Calculated properties

According to r²SCAN+rVV10, the reaction Zr(NMe2)4 → C8H23N4Zr* + H* (by C-H scission; Zr(NMe2)4 = tetrakis(dimethylamido)zirconium) at a full inhibitor layer of aniline (bound by aniline → C6H6N* + ½ H2; 2.7 per nm²) on bare W(110) (1.48 nm² cell) (remark: not checked against measurements; a product has no bond to the surface, and might desorb) has a reaction energy to the adsorbed products, relative to the separated reactants of -0.36 eV. According to rev-vdW-DF2//r²SCAN+rVV10, the reaction Ru(EtCp)2 → C14H17Ru* + H* (by C-H scission; Ru(EtCp)2 = bis(ethylcyclopentadienyl)ruthenium) on clean Ir(111) surface (1.02 nm² cell) (remark: not checked against measurements) has a reaction energy to the adsorbed products relative to the separated reactants (annealed surface) of -2.24 eV. According to optB88-vdW//r²SCAN+rVV10, the reaction C2H5O* + H2O → EtOH + OH* at a full inhibitor layer of ethanol (bound by EtOH → C2H5O* + H*; 5.1 per nm²) on bare C54-TiSi$_{2}$(001) slab (1.57 nm² cell) (remark: r2SCAN+rVV10 missed its lab check on layers' densities and losses; other bonds change too; the reference surface relaxed to a lower form; the slab has a lower form; the surface rearranged as it relaxed) has a reaction energy to the adsorbed products, relative to the separated reactants of -0.41 eV, a ΔE, separated reactants → separated products of 0.65 eV and an energy of desorption of the volatile product of 1.06 eV. At the r²SCAN+rVV10 level, the reaction Ru(acac)3 → Ru(acac)2* + acac* (Ru(acac)3 = tris(acetylacetonato)ruthenium) on bare Pt(111) (1.67 nm² cell) (remark: not checked against measurements; a structure isn't fully relaxed; its electronic state is in doubt) shows a reaction energy to the adsorbed products relative to the separated reactants (annealed surface) of -2.84 eV. According to HSE06-D3(BJ)//r²SCAN+rVV10, the reaction Ru(C6H6)(chd·H)* + H2 → RuH(C6H6)* + chd·H2 on Si(100)-(2×1), with one H on each dimer atom, carrying the product of Si-H* + Ru(C6H6)(chd) → Si-Ru(C6H6)(chd·H)* (1.18 nm² cell) (remark: not checked against measurements; the gaseous product is hardly bound there) has a reaction energy to the adsorbed products, relative to the separated reactants of 0.30 eV. According to r²SCAN+rVV10, the reaction MoCl5 → MoCl4(Cl)* + Cl* (in which the surface's Si-Cl bond parts, with what it took from the surface in brackets) on β-Si$_{3}$N$_{4}$(0001) with Cl and NH coverages of 6.0 and 6.0 nm⁻² (1.50 nm² cell) (remark: not checked against measurements) has a reaction energy to the adsorbed products, relative to the separated reactants of -0.35 eV. According to r²SCAN+rVV10, the reaction Ru(dmbd)(CO)3 → Ru(dmbd)(CO)2* + CO (Ru(dmbd)(CO)3 = tricarbonyl(2,3-dimethylbutadiene)ruthenium) on TiN(111) with a full monolayer of O at the next-layer N lattice sites and 1/3 ML H bonded to O (0.93 nm² cell) (remark: not checked against measurements) has a ΔE, separated reactants → separated products of 1.79 eV. According to rev-vdW-DF2//r²SCAN+rVV10, the reaction O-H* + Mo(MeCp)(CO)2(NO) → O-Mo(CO)2(NO)* + MeCpH (Mo(MeCp)(CO)2(NO) = dicarbonyl(methylcyclopentadienyl)(nitrosyl)molybdenum) at a full inhibitor layer of (dimethylamino)trimethylsilane (bound by SiMe3(NMe2) + H* → SiC3H9* + C2H7N; 2.8 per nm²), less one molecule per cell, on amorphous SiO2 with 4.1 OH per nm² (1.45 nm² cell) (remark: not checked against measurements; includes a rearrangement of the surface; one patch of a glass that a learned potential made; the slab has a lower form) has a reaction energy to the adsorbed products, relative to the separated reactants of 0.24 eV. At the r²SCAN+rVV10 level, the reaction Ru(tmm)(CO)3 → Ru(tmm)(CO)2* + CO* (Ru(tmm)(CO)3 = tricarbonyl(trimethylenemethane)ruthenium) at a full inhibitor layer of FC6H4NH2 (bound by FC6H4NH2 → C6H5NF* + ½ H2; 2.5 per nm²) on clean Ru(0001) surface (1.57 nm² cell) (remark: not checked against measurements; the inhibitors move aside, over an unknown barrier) shows a reaction energy to the adsorbed products, relative to the separated reactants of -1.21 eV. At the r²SCAN+rVV10 level, the reaction HfCp(NMe2)3 → C11H22HfN3* + H* (by C-H scission; HfCp(NMe2)3 = (cyclopentadienyl)tris(dimethylamido)hafnium) on bare NiAl(110) (0.92 nm² cell) (remark: not checked against measurements) shows a reaction energy to the adsorbed products relative to the separated reactants (annealed surface) of -1.11 eV. According to optB88-vdW//r²SCAN+rVV10, the reaction C8H18O3P* + H2 → OctPO3H2 + H* at a full inhibitor layer of octylphosphonic acid (bound by OctPO3H2 → PC8H18O3* + ½ H2; 5.4 per nm²) on clean Cu(111) surface (1.48 nm² cell) (remark: r2SCAN+rVV10 missed its lab check on layers' densities and losses) has a reaction energy to the adsorbed products, relative to the separated reactants of 0.45 eV. According to rev-vdW-DF2//r²SCAN+rVV10, the reaction Si-H* + MoOCl4 → Si-(MoOCl4·H)* on dimerized (100) face of Si$_{0.5}$Ge$_{0.5}$ (2×1 reconstruction, every dimer atom singly H-terminated) (1.22 nm² cell) (remark: not checked against measurements; one random arrangement of the alloy) has a reaction energy to the adsorbed products, relative to the separated reactants of -0.47 eV. According to r²SCAN+rVV10, the reaction O-H* + MoCl5 → O-MoCl4* + HCl at a full inhibitor layer of ethanol (bound by EtOH + OH* → C2H5O* + H2O; 3.4 per nm²), less one molecule per cell, on native oxide of tungsten, modeled as amorphous WO$_{3}$ with 4.1 OH per nm² (1.46 nm² cell) (remark: not checked against measurements; one patch of a glass that a learned potential made) has a ΔE, separated reactants → separated products of 0.70 eV. At the optB88-vdW//r²SCAN+rVV10 level, the reaction MoCp2H2 → MoH(C5H5)2* + H* (MoCp2H2 = bis(cyclopentadienyl)dihydridomolybdenum) on amorphous HfO$_{2}$ surface bearing 6.7 OH groups per nm² (1.19 nm² cell) (remark: not checked against measurements; one patch of a glass that a learned potential made) shows a reaction energy to the adsorbed products, relative to the separated reactants of 0.13 eV. At the r²SCAN+rVV10 level, the reaction Si-H* + Hf(MeCp)2Me(OMe) → Si-Hf(MeCp)2(OMe)* + CH4 (Hf(MeCp)2Me(OMe) = methoxo(methyl)bis(methylcyclopentadienyl)hafnium) on 4H-SiC(0001), with one H on each top Si atom (0.98 nm² cell) (remark: not checked against measurements; on the hexagonally stacked one of this polytype's two terraces) shows a reaction energy to the adsorbed products, relative to the separated reactants of 0.12 eV, a ΔE, separated reactants → separated products of 0.31 eV and an energy of desorption of the volatile product of 0.19 eV. According to optB88-vdW//r²SCAN+rVV10, the reaction [C4H9O3P]* + Hf(NMe2)4 → NMe2* + [C4H9O3P]Hf(NMe2)3* (Hf(NMe2)4 = tetrakis(dimethylamido)hafnium) at a full inhibitor layer of butylphosphonic acid (bound by BuPO3H2 → PC4H10O3* + H*; 2.8 per nm²), less one molecule per cell, on wurtzite CoO(0001) with 5.7 bridging OH per nm² (a model of native cobalt oxide) (1.40 nm² cell) (remark: not checked against measurements; in the adsorbed product the ligand only bridges to the surface; this method nearly closes the oxide's gap) has a reaction energy to the adsorbed products, relative to the separated reactants of -0.89 eV. According to HSE06-D3(BJ)//r²SCAN+rVV10, the reaction MoCl5 → MoCl4* + Cl* at a full inhibitor layer of FC6H4NH2 (bound by FC6H4NH2 + OH* → C6H5NF* + H2O; 3.6 per nm²), less one molecule per cell, on amorphous Al$_{2}$O$_{3}$ surface bearing 7.2 OH groups per nm² (1.11 nm² cell) (remark: not checked against measurements; in the adsorbed product the ligand only bridges to the surface; its electronic state is in doubt; one patch of a glass that a learned potential made; the slab has a lower form) has a reaction energy to the adsorbed products, relative to the separated reactants of -1.85 eV. According to rev-vdW-DF2//r²SCAN+rVV10, the reaction RuEt(CO)2* + H2 → RuH(CO)2* + C2H6 on hydroxylated monoclinic ZrO2(-111), with 4.5 bridging OH per nm², carrying the product of O-H* + RuCpEt(CO)2 → O-RuEt(CO)2* + CpH (1.33 nm² cell) (remark: not checked against measurements; the reference surface relaxed to a lower form) has a reaction energy to the adsorbed products, relative to the separated reactants of -0.63 eV, a ΔE, separated reactants → separated products of -0.36 eV, an overall reaction energy, separated reactants to separated products (annealed surface) of -0.65 eV and an energy of desorption of the volatile product of 0.28 eV. At the r²SCAN+rVV10 level, the reaction C3H8N* + H2 → NMe3 + H* at a full inhibitor layer of trimethylamine (bound by NMe3 → C3H8N* + ½ H2; 3.3 per nm²) on clean Mo(110) surface (1.54 nm² cell) (remark: this method missed its lab check on layers' densities and losses) shows a reaction energy to the adsorbed products, relative to the separated reactants of -0.74 eV, a ΔE, separated reactants → separated products of 0.08 eV and an energy of desorption of the volatile product of 0.82 eV. At the optB88-vdW//r²SCAN+rVV10 level, the reaction Si(nPr)(OMe)3 → C6H15O3Si* + H* (by C-H scission, on the surface's metal atoms; Si(nPr)(OMe)3 = trimethoxy(propyl)silane) on bare TaN(100) (cubic, distorted) (1.54 nm² cell) (remark: not checked against measurements; a structure isn't fully relaxed; its electronic state is in doubt; the ideal slab's distortion is peculiar to this cell) shows a reaction energy to the adsorbed products, relative to the separated reactants of -3.19 eV. According to optB88-vdW//r²SCAN+rVV10, the reaction [C2H5O]* + HfCl4 → Cl* + [C2H5O]HfCl3 at a full inhibitor layer of ethanol (bound by EtOH + OH* → C2H5O* + H2O; 3.4 per nm²), less one molecule per cell, on amorphous MoO3 with 4.1 OH per nm² (a model of molybdenum's native oxide) (1.46 nm² cell) (remark: not checked against measurements; in the adsorbed product the ligand only bridges to the surface; one patch of a glass that a learned potential made; other bonds change too) has a reaction energy to the adsorbed products, relative to the separated reactants of -1.64 eV. At the RPBE//r²SCAN+rVV10 level, the reaction RuCp2 → C10H9Ru* + H* (by C-H scission; RuCp2 = bis(cyclopentadienyl)ruthenium) on clean Co(0001) surface (0.84 nm² cell) (remark: not checked against measurements) shows a reaction energy to the adsorbed products relative to the separated reactants (annealed surface) of 1.24 eV. According to r²SCAN+rVV10, the reaction MoO2Cl2 → MoOCl* + O* + Cl* (in which further bonds part too) on bare W-terminated (0001) WC (0.88 nm² cell) (remark: not checked against measurements; other bonds change too) has a reaction energy to the adsorbed products relative to the separated reactants (annealed surface) of -5.93 eV.